Calculated properties

When the first transition state for cleavage of the Ga–As bond in the GaAs cluster model GaCl2(H2O)-AsH2 by OH⁻ in aqueous solution (3 further explicit waters, etchant at 1 mol/L, hydrolysis; at this point: Ga-O forms and Ga-As breaks) is calculated with B3LYP-D4/C-PCM, the Ga-As distance (bond to the leaving group) is 3.252 Å, the magnitude of the imaginary frequency is 132 cm-1, the Ga-O distance (forming bond) is 1.947 Å and the angle between the forming bond and the bond to the leaving group is 81 degrees. We ran B3LYP-D4/C-PCM on the first transition state in the aqueous cleavage of the Ga-As bond of Ga(OH)2(H2O)-AsH2 (a cluster model of GaAs) by acetic acid (3 further explicit waters, etchant at 1 mol/L, a path on which the metal first binds the new group; at this point: Ga-O forms and H transfer) and found that its Ga-As distance (bond to the leaving group) is 2.429 Å, its magnitude of the imaginary frequency is 521 cm-1, its Ga-O distance (forming bond) is 2.317 Å and its angle between the forming bond and the bond to the leaving group is 90 degrees. When the second transition state in the aqueous cleavage of the Ga-As bond of Ga(OH)2(H2O)-AsH2 (a cluster model of GaAs) by water (3 further explicit waters, in pure water, hydrolysis; at this point: Ga-As breaks) is calculated with B3LYP-D4/C-PCM, the Ga-As distance (bond to the leaving group) is 2.947 Å and the magnitude of the imaginary frequency is 31 cm-1.